First-principles data

scheelite-type BaMoO4 (I41/a), -1.5% biaxial strain in the (001) plane by r²SCAN -> lowest optical phonon at the zone centre (negative if imaginary) 74.17 cm⁻¹, mean electronic relative permittivity 3.401, long-wavelength refractive index (mean over directions) 1.844, birefringence (extraordinary less ordinary index) -0.006
In<sub>6</sub>PSb<sub>5</sub> (C222) by PET-OMat-S (machine-learned potential) -> lowest optical phonon at the zone centre (negative if imaginary) 36.28 cm⁻¹
Hf<sub>2</sub>PdCu<sub>2</sub> (I4/mmm) by r²SCAN -> lowest optical phonon at the zone centre (negative if imaginary) 70.95 cm⁻¹
Hf<sub>2</sub>Ti<sub>2</sub>CN<sub>2</sub> (Imm2) by MACE-MPA-0 (machine-learned potential) -> lowest optical phonon at the zone centre (negative if imaginary) 118.5 cm⁻¹
In5Ga3Sb8 (R3m) by PBEsol (remark: metallic, and in good metals electrons carry most of the heat; the lattice part leaves out scattering by electrons, so may be too high) -> lowest optical phonon at the zone centre (negative if imaginary) 18.72 cm⁻¹, mean lattice thermal conductivity at 300 K 7.849 W/(m K), lattice thermal conductivity across the c axis at 300 K 8.486 W/(m K), lattice thermal conductivity along the c axis at 300 K 6.575 W/(m K), mean lattice thermal conductivity at 300 K with a single isotope of each element 7.900 W/(m K)
Au<sub>2</sub>CdSnS<sub>3</sub>Se (Cm), with the lattice vectors of Ag<sub>2</sub>CdSnS<sub>3</sub>Se by r²SCAN -> lowest optical phonon at the zone centre (negative if imaginary) 17.32 cm⁻¹
TiRuAgPt (Pmmm) by MACE-MPA-0 (machine-learned potential) -> lowest optical phonon at the zone centre (negative if imaginary) 94.28 cm⁻¹
MgCd2Be2Te5 (I-4m2) by PET-MAD-S 1.6 (machine-learned potential) -> lowest optical phonon at the zone centre (negative if imaginary) 33.14 cm⁻¹
Ag<sub>2</sub>Pb<sub>2</sub>S<sub>3</sub> (C2/m), with the lattice vectors of Na<sub>2</sub>Pb<sub>2</sub>S<sub>3</sub> by PBEsol -> lowest optical phonon at the zone centre (negative if imaginary) -40.76 cm⁻¹
GeSb<sub>2</sub>Te<sub>4</sub> (R3m), under uniaxial strain of +2% in the [11-20] direction by rVV10 -> lowest optical phonon at the zone centre (negative if imaginary) 31.29 cm⁻¹
CsRb2InBr4 (P2/m) by PET-MAD-S 1.6 (machine-learned potential) -> lowest optical phonon at the zone centre (negative if imaginary) -30.61 cm⁻¹
LiLa<sub>2</sub>AuO<sub>2</sub>Te<sub>2</sub> (P-4m2) by r²SCAN -> lowest optical phonon at the zone centre (negative if imaginary) 31.50 cm⁻¹, mean electronic relative permittivity 7.640, long-wavelength refractive index (mean over directions) 2.764